[GGA-PBEsol] HfTaAl (space group Ima2, orthorhombic): ρ(300 K) = 60.6 μΩ-cm
[PET-OMAD-S (machine-learned potential)] YTi3B8 (space group P6/mmm): polycrystalline shear modulus in the Voigt-Reuss-Hill approximation = 208.8 GPa, E_Hill = 480.9 GPa, elastic tensor component C11 = 572.8 GPa, elastic tensor component C12 = 66.14 GPa, elastic tensor component C13 = 119.4 GPa, elastic tensor component C33 = 349.2 GPa